Computed values

At the rigid-ion Morse (force field) level, ZrSi2O6 (space group C2/c) shows a compression modulus of 127 GPa.
According to HSE06 hybrid DFT, orthorhombic Hf₄CN (space group Cmmm) has a DOS near EF (about ±0.2 eV) of 0.315 states/eV per atom.
At the DFT (PBEsol) level, the (110) surface of Ba4P2O (space group Cmce) (9.7 Å film) shows a conduction band minimum below the vacuum level of 1.53 eV.
According to r2SCAN meta-GGA, Bi substituting for Sn in SnSi4 (space group C2/m) (1 in 6) has a unit cell dimension a of 13.30 Å, a lattice parameter b of 4.006 Å, a unit-cell parameter c of 9.802 Å, an average distance from the dopant site to its 4 nearest neighbors of 2.692 Å and a change in average atomic volume of 0.465 %.
At the PET-OMat-S (machine-learned potential) level, monoclinic Sr₄SbBr₅ (space group C2/m) shows a formation enthalpy of -1.98 eV per atom.
At the DFT (PBEsol) level, a thin (11-20)-oriented layer of Ba₅Sr₂ (roughly 10 Å in thickness, a {110} face of the cubic parent, outermost barium substituted with lanthanum) shows an average nearest-neighbor distance ⟨dNN⟩ of 3.521 Å, a thickness between the outermost atoms of 6.243 Å and a separation between a replacement atom and the closest atom in the rest of the thin film of 3.490 Å.
At the HISS level, a hexagonal Sc₄GaC₂Bi(11-20) slab (space group P-6m2) (t_film = 5.0 Å) shows a theoretical Eg of 0.00 eV.
At the r²SCAN-L level, Ru substituting for In in CuAu-ordered CuInS2 (space group P-4m2) (1 in 8) (remark: doubtful: it includes the strain energy of another functional's geometry) shows an energy of substitution of 2.18 eV.
According to rMS-RPBEl, neutral antisite copper on the cobalt sublattice in monoclinic CoCuAl (space group P2₁/m) (vs. pure elements, 24 atoms/cell) (remark: doubtful: it includes the strain energy of another functional's geometry) has a formation energy E_f of 0.12 eV.
At the r2SCAN meta-GGA level, a (100) film of MoCo2Pt (about 7 Å thick, with Ir for the outermost Co) shows a DOS near EF (about ±0.2 eV) of 0.750 states/eV per atom, a spin polarization ratio near the Fermi energy of -25.53 % and a maximum atom-resolved spin moment of 1.838 μB.
According to DFT-LDA, an orthorhombic potassium tin tribromide(100) slab (space group Cmcm) (t_film = 6.4 Å) has a conduction band minimum below the vacuum level of 3.40 eV.
At the r2SCAN meta-GGA level, neutral antisite molybdenum on the nickel sublattice (next to 2 Mo and 10 Ni) in tetragonal MoNi₈ (space group I4/mmm) (27-atom supercell) shows a DOS near EF (about ±0.4 eV) of 1.130 states/eV per atom.
At the r2SCAN meta-GGA level, an orthorhombic LiEuO₂(100) slab (space group Pnma) (t_film = 16.9 Å) shows a magnetization M of 1.50 μ_B/atom.
According to DFT (PBEsol), monoclinic MgPb₇SeS₇ (space group Cm) has a theoretical Eg of 0.49 eV.
At the HSE06 hybrid DFT level, a nanosheet of orthorhombic CoSeBr (space group Pmmn) (1L) shows a magnetization M of 0.00 μ_B/atom.
According to optB88-vdW, the (110) surface of Ta2Pd (space group Fmmm) (13.8 Å film) (remark: doubtful: it includes the strain energy of another functional's geometry) has a specific surface energy of 2.59 J/m^2.
At the r2SCAN meta-GGA level, neutral antisite silicon on the copper sublattice in wurtzite-stannite Cu₂MnSiS₄ (32-atom supercell) shows a net spin magnetization integrated over the cell of 19 μB and a maximum atom-resolved spin moment of 4.331 μB.
At the SevenNet-0 (machine-learned potential) level, tetragonal MgAg₂GeO₄ (space group I-4) shows a second-order elastic constant C44 of 9.64 GPa and a ν (Hill average) of 0.449.
According to DFT (PBEsol), a (101) film of Co3Ni2Al5 (about 11 Å thick ({510} on the underlying cubic axes), with In for the outermost Al) has a magnetization M of 0.10 μ_B/atom.
According to r2SCAN meta-GGA, a neutral He vacancy in CaHe2ZrF6 (space group Fm-3m) (40-atom cell) has a theoretical widest band gap in the vicinity of the Fermi level of 7.689 eV and a theoretical gap between the highest occupied and lowest unoccupied levels of 7.689 eV.
According to DFT (PBEsol), Y3PdZn3Si2 (space group P-62m) has a lowest zone-center optical phonon frequency (negative if imaginary) of 111.0 cm^-1.
According to OFR2, Mg2CuNiGe2 (space group Ibam) has a theoretical Eg of 0.00 eV.
According to rev-vdW-DF2, trigonal YPtPdIn (space group P-3m1) has a DOS near EF (about ±0.4 eV) of 0.522 states/eV per atom.
At the HSE06 hybrid DFT level, KAuCl2 (space group C2/m) shows a volume of 39.3 Å³/atom.
According to vdW-DF-cx, a rhombohedral BaPdNiGa(11-20) slab (space group R3m) (t_film = 6.4 Å) has a vacuum work function of 3.22 eV.
According to HSE06 hybrid DFT, an orthorhombic V₂TiO₅(001) slab (space group Cmcm) (t_film = 4.9 Å) (remark: doubtful: the result may have an error that comes from the set-up or the analysis) has a maximum atom-resolved spin moment of 1.469 μB.
According to PET-OMat-S+D3(BJ) (machine-learned potential), rhombohedral ordered Cd₀.₈Zn₀.₂S (space group R3m) has a volume of 24.0 Å³/atom.
According to rMS-RPBEl, a hexagonal ScInS₂(11-20) slab (space group P6₃/mmc) (t_film = 9.2 Å) has an ionisation energy of 4.04 eV.
At the r2SCAN meta-GGA level, substitutional bromine on the sulfur site (next to 3 Ba and 3 Y) in trigonal BaY₂S₃ (space group P-3m1) (dopant: Br, 8.33%) shows a unit cell dimension a of 4.049 Å, a unit-cell parameter c of 10.35 Å, an average distance from the dopant site to its 6 nearest neighbors of 3.130 Å and a change in average atomic volume of 1.219 %.
At the r2SCAN meta-GGA level, neutral antisite aluminum on the germanium sublattice (site 1 of 2) in rhombohedral La₂AuAl₆Ge₄ (space group R-3m) (52-atom supercell) shows a mean radial displacement of the defect's first coordination shell (positive outward) of -0.020 Å and a largest displacement magnitude among host-lattice atoms of 0.033 Å.
According to r2SCAN meta-GGA, substitutional germanium on the aluminum site in cubic Sc₃AlO (space group Pm-3m) (substituted fraction x = 1/8) has a DOS near EF (about ±0.4 eV) of 0.673 states/eV per atom.
At the r2SCAN meta-GGA level, a tetragonal ErV₂Ga₄(101) slab (space group I4/mmm) (t_film = 4.0 Å) shows a magnetization M of 0.35 μ_B/atom.